r2SCAN predicts that a Ga atom (bonded to 4 O at 1.84 to 1.87 Å) in non-crystalline InGaZnO4 formed by cooling at 3 kelvin per picosecond (defect-free, melt-quenched sample 4) (remark: such values missed their lab check; a learned potential made the glass) has a quadrupole interaction constant C_Q of the ⁷¹Ga nucleus of 16.6 MHz and a quadrupolar asymmetry parameter η_Q of 0.55.